| formula | symmetry | functional | remark | heat of formation [eV/atom] |
|---|---|---|---|---|
| IrTaSi | Pnma | DFT (PBEsol) | - | -0.86 |
| Nb2PdTeSe5 | Cm | PET-OMat-S (machine-learned potential) | doubtful: it includes the strain energy of another functional's geometry | -0.65 |
| Pt3Cu4 | R3 | r2SCAN meta-GGA | - | -0.12 |
| InLi2RbCl6 | R-3 | r2SCAN+rVV10 | - | -1.91 |
| AlRu3Ta4 | P4/mmm | HSE06 hybrid DFT | doubtful: it includes the strain energy of another functional's geometry | -0.39 |
| Nb2FeNiSn2 | I-42d | DFT-LDA | - | -0.30 |
| Cd2Ag3CuGe2S2Te6 | P1 | r2SCAN meta-GGA | - | -0.26 |
| W3Sn | Pm-3n | DFT (PBEsol) | - | 0.32 |
| In5Ir | I4/mcm | optB88-vdW | doubtful: it includes the strain energy of another functional's geometry | -0.03 |
| HgAu2GeS4 | Pmn21 | r2SCAN meta-GGA | - | -0.16 |
| Y2TeSe2 | C2/m | mBEEF | - | -1.96 |
| Sr4Ba4Si3Ge | P-43m | PBEsol+D3(BJ) | doubtful: it includes the strain energy of another functional's geometry | -0.42 |
| GaAg2Au2 | C2/c | r2SCAN meta-GGA | - | -0.08 |
| Cu3Au2 | I4/mmm | rMS-RPBEl | doubtful: it includes the strain energy of another functional's geometry | -0.05 |
| BiScTe3 | R3m | SOGGA | doubtful: it includes the strain energy of another functional's geometry | -0.67 |
| Sn5Ti3O16 | C2 | DFT (PBEsol) | - | -2.27 |
| Ca2MgSe3 | Immm | DFT-LDA | doubtful: it includes the strain energy of another functional's geometry | -1.79 |
| CuY2As2 | P63/mmc | PET-MAD-S 1.6 (machine-learned potential) | - | -1.35 |
| WMnNi2 | I4/mmm | DFT (PBEsol) | - | -0.06 |
| Zn4Cu2Y3 | C2/m | r2SCAN+SOC | doubtful: it includes the strain energy of another functional's geometry | -0.37 |
| NbK2RbO4 | I-42m | r2SCAN meta-GGA | doubtful: it includes the strain energy of another functional's geometry | -2.39 |
| Zn2ZrGe2 | Cmcm | BLYP | doubtful: it includes the strain energy of another functional's geometry | -0.15 |
| Nb2Sr3O8 | R-3m | SevenNet-0 (machine-learned potential) | - | -2.86 |
| CsCl-type IrYb | - | r2SCAN meta-GGA | doubtful | -0.55 |
| SnC6Si | I-4 | r2SCAN meta-GGA | - | 0.74 |
| ZrSrBa5O8 | Immm | DFT (PBEsol) | doubtful: two programs disagree under PBEsol | -2.88 |
| Sc2Pt10SbAs | I4/mmm | MACE-MPA-0 (machine-learned potential) | - | -0.74 |
| GaIn4B3Sb8 | P3m1 | PET-OMAD-S (machine-learned potential) | - | 0.30 |
| Ga2Pt2Rh | P-3m1 | DFT-LDA | doubtful: it includes the strain energy of another functional's geometry | -0.54 |
| GaAlCuAgSe4 | Pm | optB88-vdW | doubtful: it includes the strain energy of another functional's geometry | -0.52 |
| ScLaO2Se | Cmcm | HSE06 hybrid DFT | - | -3.21 |
| MgYAg | P-62m | DFT (PBEsol) | - | -0.29 |